Simulation summary

L10 FeCo (P4/mmm)
functional: r2SCAN+rVV10
magnetization M: 2.40 Bohr magnetons per atom
experiment: FeCo (phase not stated): saturation moment per atom 2.4 μB (293 K)

RbIrF6 (R-3m)
functional: LAK
magnetization M: 0.25 Bohr magnetons per atom

Rh3CoGa2 (P2/m)
functional: optPBE-vdW
magnetization M: 0.45 Bohr magnetons per atom

Rb2LiMoF6 (Fm-3m), lattice parameters set to K2LiMoF6 values
functional: HISS
magnetization M: 0.30 Bohr magnetons per atom

CrRu2Ga (Fm-3m)
functional: r2SCAN+SOC
magnetization M: 0.33 Bohr magnetons per atom

TaCo2Ni (P4/mmm)
functional: PBEsol
magnetization M: 0.19 Bohr magnetons per atom

MnAlF5 (Immm)
functional: WC
magnetization M: 0.71 Bohr magnetons per atom

orthorhombic CuGeO3, ε_biax = +1% in the (001) plane, all other strains zero
functional: PBEsol+SOC
remark: not the ground state
magnetization M: 0.19 Bohr magnetons per atom

CeIrSi3 (I4mm)
functional: PBEsol
remark: doubtful
magnetization M: 0.05 Bohr magnetons per atom

MgCuF4 (P21/c)
functional: LDA
magnetization M: 0.17 Bohr magnetons per atom

Ba2Er2O5 (C2/m), under biaxial strain of +0.75% in the (010) plane
functional: HSE06
magnetization M: 0.67 Bohr magnetons per atom

Fe3N2 (I4/mmm), +1.5% [100] uniaxial strain
functional: rev-vdW-DF2
remark: not the ground state
magnetization M: 0.00 Bohr magnetons per atom